{"formula": "Si(100)-(2×1), with one H on each dimer atom", "case": "band of the Si-H stretch of SiH bonded to three Si (the higher in wavenumber of 2 such; one mode per cell) at the reacting site after the step Si-H* + Hf(NEt2)4 → Si-Hf(NEt2)3* + HNEt2, 1.2 nm² cell", "xc": "rev-vdW-DF2", "remark": "not checked against measurements; the product may have lower forms", "infrared intensity I⊥ (per cell, field perpendicular to the surface plane) [km/mol]": 11}
{"formula": "a-Si3N4 surface (4.3 NH2 nm⁻², 4.3 NH nm⁻²)", "case": "band of the wag of NH2 bonded to Si (one mode per cell) at the reacting site before the step N-H* + HfCl4 → N-HfCl3* + HCl, simulation cell of 1.2 nm²", "xc": "rev-vdW-DF2", "remark": "not checked against measurements; one small patch, and a learned potential made the glass", "infrared intensity I⊥ (per cell, field perpendicular to the surface plane) [km/mol]": 30}
{"formula": "α-cristobalite SiO2(101) surface with 4.9 single silanol groups per nm²", "case": "band of the symmetric C-H stretch of CH3 bonded to Al (3 modes per cell) at the reacting site after the step O-SiMe3* + [AlMe2(OiPr)]2 → O-Al2Me3(OiPr)2* + SiMe4 (earlier: SiMe3(NMe2) binds at O-H and loses NMe2 as HNMe2), simulation cell of 1.6 nm²", "xc": "PBEsol", "remark": "not checked against measurements; the product may have lower forms", "infrared intensity I⊥ (per cell, field perpendicular to the surface plane) [km/mol]": 7.6}
{"formula": "bare Ge(100), with buckled dimers (p(2×2))", "case": "band of the umbrella of CH3 bonded to N (mixed with the antisymmetric deformation of CH3 bonded to N; 8 modes per cell) at the reacting site after the step Hf(NMe2)4 → Hf(NMe2)3* + NMe2*, 1.3 nm² cell", "xc": "rev-vdW-DF2", "remark": "not checked against measurements; the product may have lower forms", "infrared intensity I⊥ (per cell, field perpendicular to the surface plane) [km/mol]": 2.5}
{"formula": "a-InGaZnO4 surface at a coverage of 6.9 OH/nm²", "case": "band of the W-F stretch of F bonded to W (mixed with the bend of OH bonded to Ga and W; the higher in wavenumber of 2 such; one mode per cell) at the reacting site after the step O-H* + WF6 → O-WF5* + HF, simulation cell of 1.2 nm²", "xc": "rev-vdW-DF2", "remark": "not checked against measurements; one small patch, and a learned potential made the glass; the product may have lower forms", "infrared intensity I⊥ (per cell, field perpendicular to the surface plane) [km/mol]": 9.8}
{"formula": "bare Ir(111)", "case": "band of the bend of CH bonded to two C, Ir and Pt (mixed with the bend of CH bonded to two C and Pt; twist of CH2 bonded to C and Ir; the 2nd highest in wavenumber of 5 such; one mode per cell) at the reacting site after the step Pt(MeCp)Me3 → C9H15Pt* + H* (Pt(MeCp)Me3 dissociates at a C-H bond of the ring's methyl), 1.0 nm² cell", "xc": "PBEsol", "remark": "not checked against measurements; the product may have lower forms", "infrared intensity I⊥ (per cell, field perpendicular to the surface plane) [km/mol]": 0.0}
{"formula": "adsorbate-free Mo(110)", "case": "band of the in-plane vibration of H bonded to three Mo (the lower in wavenumber of 2 such; one mode per cell) at the reacting site after the step H2O → OH* + H* (H2O dissociates at a bond to H), simulation cell of 1.1 nm²", "xc": "rev-vdW-DF2", "remark": "not checked against measurements; the product may have lower forms", "infrared intensity I⊥ (per cell, field perpendicular to the surface plane) [km/mol]": 0.1}
{"formula": "hydroxylated α-Al2O3(0001), with 15.3 bridging OH per nm²", "case": "band of the bend of CH bonded to two C and Ru (mixed with the bend of OH bonded to two Al; the 5th highest in wavenumber of 5 such; 5 modes per cell) at the reacting site after the step O-H* + Ru(EtCp)2 → O-Ru(EtCp)* + EtCpH, 1.4 nm² cell", "xc": "rev-vdW-DF2", "remark": "not checked against measurements; the product may have lower forms", "infrared intensity I⊥ (per cell, field perpendicular to the surface plane) [km/mol]": 87}